First-principles data

Task: estimate the r2SCAN+rVV10 result for scheelite-type YVO₄.
Answer: energy of formation -3.33 eV/atom

Q: What does r2SCAN, static, by perturbation theory give for orthorhombic InAl₂N₃ (space group Cmc2₁, #36)?
A: The static d for like polarisations in the best direction is 2.74 pm/V and the powder's static d is 1.56 pm/V.

Task: estimate the Boltzmann equation in the hybrid HSE06, with Tb's mass set to 88.9 result for rhombohedral TbGa₃(BO₃)₄ (space group R32, #155) (temperature: 300, mass of: Tb, mass: 88.9).
Answer: share of the lattice thermal conductivity that is tunnelling between modes at 300 K by the Boltzmann equation in HSE06, with one element's mass changed 11.25 %, share of the heat-carrying phonons' scattering that is by four-phonon collisions at 300 K by the Boltzmann equation in HSE06, with one element's mass changed 15.2 %, free path beyond which half of the heat is carried at 300 K by the Boltzmann equation in HSE06, with one element's mass changed 11.6 nm, lattice thermal conductivity along a at 300 K by the Boltzmann equation in HSE06, with one element's mass changed 4.47 W/(m K), lattice thermal conductivity along b at 300 K by the Boltzmann equation in HSE06, with one element's mass changed 4.47 W/(m K) and lattice thermal conductivity along c at 300 K by the Boltzmann equation in HSE06, with one element's mass changed 6.30 W/(m K)

Task: estimate the r2SCAN+rVV10 result for tetragonal Be₂GeSiP₄ (space group I4̄, #82).
Answer: bulk modulus 97 GPa

Task: estimate the Eliashberg theory (on r2SCAN's linear response, with PBEsol's spin-orbit correction) result for hexagonal LaRhSn (space group P6̄2m, #189).
Answer: coherence length without defects in r2SCAN, with any correction for spin-orbit coupling 25 nm, product of λ and the phonons' mean square energy in r2SCAN, with any correction for spin-orbit coupling 139 meV² and logarithmic mean energy of the phonons that couple in r2SCAN, with any correction for spin-orbit coupling 10.7 meV

Task: estimate the Boltzmann transport in two models of scattering (r2SCAN's bands fitted to HSE06's, with spin-orbit coupling) result for monoclinic AgZnInSe₃ (space group Cm, #8) (temperature: 900, bands: hse06, doping: 19).
Answer: two-signed Seebeck coefficient at 900 K -122 μV/K

Task: estimate the r2SCAN result for hexagonal Sc₃P₂Te (space group P6₃/mmc, #194).
Answer: energy of formation -1.66 eV/atom

Q: What does r2SCAN give for tetragonal HfNbC₂ (space group I4₁/amd, #141)?
A: The shear modulus is 210 GPa and the Young's modulus is 504 GPa.

Q: What does r2SCAN give for L12 ZrAl3 (space group Pm-3m)?
A: The bulk modulus is 111 GPa.

Task: estimate the r2SCAN result for monoclinic Y₂Nb₂C₃ (space group C2/m, #12).
Answer: net moment 0.00 μB/atom

Q: What does r2SCAN+U give for PtVO4 (space group I41md)?
A: The density is 8.29 g/cm³ and the energy above competing phases is -4 meV/atom.

Task: estimate the derived from AMSET without the carriers' screening of phonons (r2SCAN's bands fitted to HSE06's, with spin-orbit coupling), and from the phonons' Boltzmann equation (r2SCAN) result for orthorhombic ZnAlAsSe (space group Pmn2₁, #31) (temperature: 300).
Answer: peak figure of merit with holes at 900 K for the lattice scaled from 300 K 0.237

Task: estimate the r2SCAN+rVV10 result for rhombohedral Ba₂Zr₇O₁₆ (space group R3̄, #148).
Answer: bulk modulus 191 GPa

Q: What does r2SCAN give for the (10-14) surface of Pr3Rh7Pd2 (space group R-3m)?
A: The surface energy is 1.77 J/m2.

Task: estimate the r2SCAN result for Ba2NbN3 (space group C2/c).
Answer: density 5.62 g/cm³, energy above competing phases -116 meV/atom and cohesive energy 5.40 eV/atom

Q: What does r2SCAN give for tetragonal CaTi₄O₉ (space group P4/n, #85)?
A: The lattice thermal conductivity along a at 300 K by the Boltzmann equation in r2SCAN is 6.16 W/(m K), the lattice thermal conductivity along b at 300 K by the Boltzmann equation in r2SCAN is 6.16 W/(m K), the lattice thermal conductivity along c at 300 K by the Boltzmann equation in r2SCAN is 4.08 W/(m K), the free path beyond which half of the heat is carried at 300 K by the Boltzmann equation in r2SCAN is 22.4 nm, the mean lattice thermal conductivity with one isotope of each element at 300 K by the Boltzmann equation in r2SCAN is 5.52 W/(m K) and the share of the heat-carrying phonons' scattering that is by four-phonon collisions at 300 K by the Boltzmann equation in r2SCAN is 4.8 %.

Task: estimate the r2SCAN result for a (3 3 1)-oriented D03 Fe₃Ga surface.
Answer: work function 4.32 eV

Q: What does r2SCAN give for SnSe2 (space group I-42d)?
A: The bulk modulus is 14 GPa.

Q: What does HSE06 give for orthorhombic NaGe₂N₃ (space group Cmc2₁, #36)?
A: The energy of formation is -0.24 eV/atom.

Task: estimate the r2SCAN result for orthorhombic Sc₄PtZn₃ (space group Pmmm, #47).
Answer: bulk modulus 95 GPa

Task: estimate the ensemble Monte Carlo (on r2SCAN's valleys corrected by HSE06) result for rhombohedral SnGeO₃ (space group R3̄, #148) (remark: with couplings borrowed from higher states, still rising where the simulation ends).
Answer: maximum drift velocity of electrons 1.062 10⁷ cm/s

Task: estimate the r2SCAN result for tetragonal YPd₇As₂ (space group I4/mmm, #139).
Answer: calculated band gap 0.00 eV

Q: What does r2SCAN give for langasite-type Ba₃Ga₃TaSi₂O₁₄?
A: The calculated least direct gap is 4.62 eV.

Task: estimate the r2SCAN result for a (2 1 0)-oriented cubic Ti₆InBi surface (space group Pm3̄, #200).
Answer: work function 3.89 eV

Task: estimate the linear response in r2SCAN result for orthorhombic W₃NiB₃ (space group Cmcm, #63).
Answer: electron-phonon coupling λ 0.33

Q: What does r2SCAN+rVV10 give for orthorhombic Y₂Ge (space group Pnma, #62)?
A: The density is 5.40 g/cm³, the energy above competing phases is 61 meV/atom, the cohesive energy is 5.03 eV/atom and the states at Fermi level is 0.36 per eV per atom.

Q: What does derived from the Boltzmann equation for a metal (on r2SCAN's electron-phonon coupling, with PBEsol's spin-orbit correction) give for rhombohedral Sc₅Hf₃N₈ (space group R3̄m, #166)?
A: The product of density and phonon-limited resistivity at 300 K is 81.0 μΩ cm g/cm³.

Q: What does r2SCANh give for orthorhombic BaAg₂SnS₄ (space group I222, #23)?
A: The energy of formation is -0.96 eV/atom.

Q: What does r2SCAN, for the best-conducting or the mean polarisation give for orthorhombic PbHgSe (space group Cmme, #67) (wavelength: 633, thickness: 10) (remark: above a zero of ε1 at 0.72 eV that is too damped to count)?
A: The energy of the lowest plasmon for the best-conducting or the mean polarisation is 12.76 eV.

Q: What does r2SCAN give for a (0 0 1)-oriented monoclinic Ho₂Ni₅B₄ surface (space group C2/m, #12) (no spin)?
A: The work function is 2.84 eV.

Task: estimate the Boltzmann equation in r2SCAN, with Ag's mass set to 197 result for GdAgTe2 (space group P-421m) (temperature: 300, mass of: Ag, mass: 197.0) (remark: without scattering by spins).
Answer: lattice thermal conductivity along b at 300 K by the Boltzmann equation in r2SCAN, with one element's mass changed 0.78 W/(m K) and lattice thermal conductivity along c at 300 K by the Boltzmann equation in r2SCAN, with one element's mass changed 0.72 W/(m K)

Task: estimate the r2SCAN+rVV10 result for orthorhombic Sc₂BiTe (space group Pbcm, #57).
Answer: energy of formation -1.13 eV/atom